First-principles data

1. RuO3 (space group P6322), Cl substituting for O, 1 in 18: OFR2 electronic density of states near the Fermi level (within about 0.4 eV) 0.508 states/eV per atom
2. GaIrLaY, slab model of the (010) surface, approximately 10 Å thick, indexed in the ordered unit cell, with Al on the outermost Ga sites: hybrid DFT (HSE06) theoretical E_gap 0.00 eV
3. orthorhombic ordered BaAg2Ga1.5Al0.5 (space group C222), substitutional Cd impurity at the Ag site (site 1 of 3), site fraction 1/12: hybrid DFT (HSE06) (remark: doubtful: the cells may differ in a second way, such as a distortion that only some of them made, so their differences needn't come from the stated change) electronic density of states near the Fermi level (within about 0.4 eV) 0.476 states/eV per atom
4. tetragonal Al3Ru2 (space group I4/mmm), substitutional Bi impurity at the Al site (next to 6 Al and 8 Ru), site fraction 1/15: DFT-PBEsol energy of substitution 2.64 eV
5. monoclinic C6Ta2V3W (space group C2/m), neutral Ta-on-vanadium antisite defect (site 2 of 2), 24-atom supercell, elemental reference states: DFT (r2SCAN) energy of formation -0.24 eV
6. tetragonal C3N3Ti4V2 (space group P4mm), neutral vacant vanadium site (next to 5 C and 1 N), 48-atom simulation cell: TM electronic density of states near the Fermi level (within about 0.4 eV) 0.386 states/eV per atom
7. trigonal Ga2Mn2Si(0001) surface (space group P-3m1), 10.0 Å thin film: r2SCAN+rVV10 net magnetic moment μ 1.00 μB/atom
8. orthorhombic Co3Mn2Si (space group Cmmm): DFT (r2SCAN) lowest ω_opt(Γ) (< 0 if imaginary) 153.7 1/cm
9. F3HMgRb2, slab model of the (100) surface, t_film ≈ 10 Å, surface ∥ parent {100}_tet, Tl replacing the outermost Rb: HSEsol theoretical E_gap 3.30 eV
10. orthorhombic IrPtSi4 (space group Fddd), substitutional Al impurity at the Si site, site fraction 1/16: hybrid DFT (HSE06) energy of substitution -0.69 eV
11. tetragonal CoNa2O4Sr(100) surface (space group I-4), 5.7 Å thin film: DFT-PBEsol largest on-site spin moment 1.827 Bohr magnetons
12. rock-salt TaC (space group Fm-3m), S substituting for C, 1 in 27: r2SCAN+D3(BJ)-ATM electronic density of states near the Fermi level (within about 0.4 eV) 0.314 states/eV per atom